Computed values

## ordered SnS0.75Se0.25 [Pm], two-dimensional crystal, 2-layer-thick film
LDA results
remark: doubtful
VBM depth below vacuum: 4.5 eV

## CdCl2 [R-3m], two-dimensional crystal, layer count 1
LDA results
VBM depth below vacuum: 8.2 eV

## WSSe [R3m], two-dimensional crystal, 2-layer-thick film
r²SCAN results
remark: doubtful
VBM depth below vacuum: 5.8 eV

## (110)-oriented zinc-blende ScN surface, slab thickness = 10.3 Å
r²SCAN results
VBM depth below vacuum: 3.7 eV